{"compound": "CrO3", "space_group": "Ama2", "system": "under biaxial strain of -3.6% in the (001) plane, other dimensions fixed", "method": "vdW-DF2", "theoretical band gap E_g [eV]": 1.79, "experiment": "unstrained CrO3 (Ama2): band gap 2.0 eV"}
{"compound": "BaH2", "space_group": "Pnma", "system": "uniaxially strained by -1.2% along [100]", "method": "PBEsol", "theoretical band gap E_g [eV]": 2.42}
{"compound": "Sn6SSe3Te2", "space_group": "Pm", "method": "PBEsol", "remark": "doubtful: the gap is so narrow that the bands may be crossed or inverted", "theoretical band gap E_g [eV]": 0.02}
{"compound": "WMoO6", "space_group": "Cmm2", "method": "HSE06", "theoretical band gap E_g [eV]": 2.22}
{"compound": "MoGeSi", "space_group": "I4mm", "system": "ε = +1.5% along [001], all other strain components zero", "method": "PBE", "theoretical band gap E_g [eV]": 0.00}
{"compound": "GaH2F", "space_group": "P4/mmm", "method": "HSE03", "theoretical band gap E_g [eV]": 0.00}
{"compound": "SnSiC2", "space_group": "P3m1", "method": "GLLB-SC", "theoretical band gap E_g [eV]": 2.16}
{"compound": "SnPbSi2Ge4", "space_group": "Pm", "method": "PBE", "theoretical band gap E_g [eV]": 0.00}
{"compound": "SnTiSr2O6", "space_group": "Fm-3m", "method": "PBE", "theoretical band gap E_g [eV]": 3.24}
{"compound": "Pb4SnS4Se", "space_group": "R3m", "method": "rev-vdW-DF2", "theoretical band gap E_g [eV]": 0.18}
{"compound": "SnPtSe4", "system": "sheet, +2.4% uniaxial strain in its plane, at right angles to a shortest lattice vector", "method": "PW91", "theoretical band gap E_g [eV]": 0.86}
{"compound": "Zr3HfO8", "space_group": "Pmm2", "system": "+0.8% (100) biaxial strain", "method": "r2SCAN", "theoretical band gap E_g [eV]": 4.67}